DFT results

Calculations on the C 1s core level of Ta8CN7 (space group Fm-3m) (reference: graphite, in space group 194) with DFT-r2SCAN yield a binding energy relative to the Fermi level of 283.68 eV, a chemical shift of the core level of -0.72 eV, an initial-state shift of 0.40 eV and a core-hole screening contribution to the binding energy shift of -1.12 eV.
Calculations on the Ru 3d core level of RuAl6 (space group Cmcm, No. 63) (reference: ruthenium, in space group 194) with DFT-r2SCAN yield a binding energy relative to the Fermi level of 279.90 eV, a chemical shift of the core level of -0.10 eV, an initial-state shift of -0.46 eV and a core-hole screening contribution to the binding energy shift of 0.36 eV.
With DFT-HSE06, we obtain for the Ta 4f7/2 core level of TaW7 (space group Im-3m, No. 229) a binding energy relative to the Fermi level of 22.03 eV.
Calculations on the Al 2p core level of Fe2MnAl (space group I4mm, No. 107) (reference: aluminium, in space group 225) with DFT-r2SCAN yield a binding energy relative to the Fermi level of 71.84 eV, a chemical shift of the core level of -0.86 eV, an initial-state shift of -1.13 eV and a core-hole screening contribution to the binding energy shift of 0.27 eV.